DFT results

PBEsol run on ordered K0.5Na0.5I (R-3m), (11-20) slab, 9.4 Å film finished: E_vac − E_CBM = 2.10 eV
HSE06 run on MgSnN2 (magnesium tin nitride) (R3m), (11-20) slab, 5.1 Å film finished: E_vac − E_CBM = 4.60 eV
HSE06@PBE run on CdHgZnS3 (Cm), (010) surface, 4.1 Å film finished: E_vac − E_CBM = 3.75 eV
HSE06@PBE run on CsTlClI (P4mm), (110) slab, 3.4 Å film finished: E_vac − E_CBM = 1.81 eV
r2SCAN run on ordered Sc0.5Al0.5N (Pmmn), (010) slab, 4.4 Å film finished: E_vac − E_CBM = 2.03 eV
PBEsol run on ordered In0.5Ga0.5AlO3 (P-3m1), (10-10) slab, 5.5 Å film finished: E_vac − E_CBM = 4.60 eV
AM05 run on Li2ClF (P4/mmm), (110) slab, 16.5 Å film finished: E_vac − E_CBM = 0.83 eV
revPBE run on ordered Hf0.4Zr0.6S2, 2D sheet finished: E_vac − E_CBM = 5.05 eV